First-principles data

- hydroxylated (111) surface of bixbyite-type Y2O3 with a bridging OH coverage of 3.1 nm⁻², surface Y atom (bonded to 5 O, and to C of the adsorbate; 1.3 Å below the adsorbate-free surface's top heavy atom) beside the adsorbed product of the step OH* + aniline → NHPh* + H2O, coverage 0.52 per nm²: PBEsol ΔSCF on r²SCAN+rVV10 geometries (remark: its lab check passed, but had no case like this; its calibration, in a metal, may not carry over; the product may have lower forms; less sure for a transition metal in a compound) Y 3d5/2 core ionization energy (relative to the vacuum level of the surface with no adsorbate, calibrated using one experimental peak) 160.00 eV